{"compound": "InGaZnO4 (amorphous, bare surface)", "system": "surface In atom (bonded to 4 O; 0.7 Å below the adsorbate-free surface's top heavy atom) beside reacted GaEt3 (split into C4H10Ga (on O) and C2H5 (on Ga)), surface coverage 0.86 nm⁻²", "method": "r2SCAN+rVV10", "remark": "one small patch, and a learned potential made the glass; other products may be lower", "length of the shortest indium–oxygen bond [angstrom]": 1.97, "length of the longest indium–oxygen bond [angstrom]": 2.28}
{"compound": "(111) facet of In2O3 in the bixbyite structure, hydroxylated to 3.4 bridging OH per nm²", "system": "surface In atom (bonded to 5 O, and to N of the adsorbate; 1.2 Å below the adsorbate-free surface's top heavy atom) beside the adsorbed product of the step OH* + aniline → NHPh* + H2O, surface coverage 0.56 nm⁻²", "method": "r2SCAN+rVV10", "remark": "the product may have lower forms", "length of the shortest indium–oxygen bond [angstrom]": 2.13, "length of the longest indium–oxygen bond [angstrom]": 2.36, "In(surface)-N(adsorbate) bond distance [angstrom]": 2.19}